Computed values

PBEsol on HSE06 geometries gives the (O_C–Al_Si) defect complex in 4H-SiC (4H crystal, complex on hexagonal (h) carbon and cubic (k) silicon sites, Q = 0, electron spin 1/2, roughly C1 geometry) a net spin on all the Al atoms of 0.02 electrons, a net spin on all the C atoms of 0.23 electrons, a net spin on all the O atoms of 0.10 electrons and a net spin on all the Si atoms of 0.65 electrons. r²SCAN gives bismuth at the Σ7 (111) twist boundary in face-centered cubic copper (solute at the Cu site with the most free volume, 1 atom per 1.16 nm²) (remark: this method missed its lab check) a segregation energy from a substitutional site in bulk Cu (negative if bound) of -0.53 eV. transition-state theory with Eckart tunneling on PBE0-D3(BJ)//ωB97X-D3(BJ) predicts that the gas-phase insertion reaction of SiHCl with Sn(CH3)4 giving Sn(SiHClCH3)(CH3)3 (remark: the same calculation in ωB97M-V missed its lab check on rates; may be far slower at low pressure) has a log10 of the rate constant in cm³ molecule⁻¹ s⁻¹ (100 °C, high-pressure limit) of -14.4, a log10 of the rate constant in cm³ molecule⁻¹ s⁻¹ (200 °C, high-pressure limit) of -14.4, a log10 of the rate constant in cm³ molecule⁻¹ s⁻¹ (300 °C, high-pressure limit) of -14.3 and a log10 of the rate constant in cm³ molecule⁻¹ s⁻¹ (400 °C, high-pressure limit) of -14.2. HSE06 on r2SCAN+rVV10 geometries predicts that the 180° domain wall on (110) in polar orthorhombic (Pca21) HfO2 (with the tetragonal pattern reversed and the polar layers shifted by half a cell) (remark: not checked against measurements) has a calculated band gap (of a single domain, on the supercell's k-mesh) of 6.13 eV, a calculated band gap (with the walls, on the supercell's k-mesh) of 5.48 eV, a valence band edge relative to a single domain's of 0.26 eV and a conduction band edge relative to a single domain's of -0.39 eV. ωB97X-D3(BJ) gives the saddle point for the gas-phase IrHF5 + AlH3 → IrH2F4 + AlH2F ligand-exchange reaction (quartet path, step 1 of 2) a Al-F distance (bond that the reaction forms) of 1.79 Å and a Al-F Mayer bond order (bond that the reaction forms) of 0.69. r2SCAN with HSE06 band edges gives a S_Se center in cubic ordered Mg0.125Zn0.875Se [F-43m, No. 216] (ordered alloy, 16e site, 3 Zn + 1 Mg neighbours at a mean 2.47 Å, pure elements as reservoirs) (remark: not checked against measurements) a formation energy with Fermi level in mid gap of -0.27 eV and a most stable charge with Fermi level in mid gap of 0.00 e. HISS gives a La_Zr center in ordered Hf0.5Zr0.5O2 [Pc, No. 7] (spin-polarized, total moment 2 μB at charge state +1 and 1 μB at charge state 0) (remark: the same atoms are lower as another defect; such values missed their lab check) a relaxation energy (charge +1, from the geometry of charge 0) of 1.29 eV, a Huang Rhys factor (charge +1, from the geometry of charge 0) of 36, an effective phonon energy (charge +1, along the +1/0 configuration coordinate) of 31 meV, a relaxation energy (charge 0, from the geometry of charge +1) of 1.45 eV, a Huang Rhys factor (charge 0, from the geometry of charge +1) of 39 and an effective phonon energy (charge 0, along the +1/0 configuration coordinate) of 33 meV. HSE06 ΔSCF on r2SCAN geometries predicts that a metal with a share of the trapped electrons at an O vacancy holding one H (charge -1; with two electrons trapped on metals) in InGaZnO4 quenched into the amorphous state at 3 K ps⁻¹ (remark: not checked against measurements; a learned potential made the glass; without the cell's charged background, about 0.2 eV higher per unit of positive charge; most sites may ionize in a larger cell; most sites are probably less stable than at charge +1) has a core-level Zn 2p binding-energy shift (relative to its element's mean in the defect-free film, mean over 9 sites where that is Zn) of -0.17 eV, a core-level Zn 2p binding-energy shift (relative to its element's mean in the defect-free film, lowest of 9 sites where that is Zn) of -0.49 eV and a core-level Zn 2p binding-energy shift (relative to its element's mean in the defect-free film, highest of 9 sites where that is Zn) of 0.03 eV.